| crystal | symmetry | system | functional | remark | result |
|---|---|---|---|---|---|
| ZnO | - | indium incorporated on the zinc sublattice neighboring copper incorporated on the zinc sublattice | DFT (r2SCAN) | - | binding energy (positive if they attract) (Cu_Zn(0) + In_Zn(+1) → Cu_Zn–In_Zn(+1)) 0.11 eV |
| ordered Hf0.5Zr0.5O2 | Pc | tungsten incorporated on the hafnium sublattice neighboring strontium incorporated on the hafnium sublattice, ordered alloy structure | hybrid DFT (HSE06) | the host may rearrange around Sr_Hf–W_Hf(+2) | binding energy (positive if they attract) (Sr_Hf(0) + W_Hf(+2) → Sr_Hf–W_Hf(+2)) 0.47 eV |